Computed values

cyclo[C(CHCH2)CHCHCHCH] adsorbed on Ru/Si-terminated CsCl-type RuSi(110) precovered with 14.4 Si per nm², A = 0.97 nm² by rev-vdW-DF2 (remark: the surface itself rearranges; the layer rearranges into a higher form than its reference, and a lower one may exist) → shortest bond from adsorbate C to surface Si 1.92 Å, longest C-C bond length within the adsorbate 1.55 Å